Computed values

formula; symmetry; case; functional; thermoelectric power at 600 K and a carrier density of 1e+18 cm⁻³ [μV K⁻¹]; thermoelectric power at 600 K and a carrier density of 1e+19 cm⁻³ [μV K⁻¹]; thermoelectric power at 600 K and a carrier density of 1e+20 cm⁻³ [μV K⁻¹]; thermoelectric power at 600 K and a carrier density of 1e+21 cm⁻³ [μV K⁻¹]
Ca3P6O6N8; No. 147; electron transport; HSE06+SOC; -566; -369; -189; -84
Sn3As4; No. 215; holes; HSE06+SOC; 707; 508; 310; 120